Simulation summary

vdW-DF2 gives Zn substituting for Mg in BaCaMgAu2 in I-4m2 (1 in 5) a density of states within about 0.4 eV of the Fermi level of 0.617 states/eV per atom.

mBEEF gives orthorhombic BaMg2TeS2 in Immm, no. 71 a theoretical band gap of 1.86 eV.

DFT-PBEsol gives a scandium-for-strontium substitution in cubic Sr6TiO8 in Fm-3m, no. 225 (site fraction 1/12) a substitution energy of 0.31 eV.

DFT (LDA) gives monoclinic TaWS2Se2 in Cm, no. 8 a density of states within about 0.2 eV of the Fermi level of 0.480 states/eV per atom.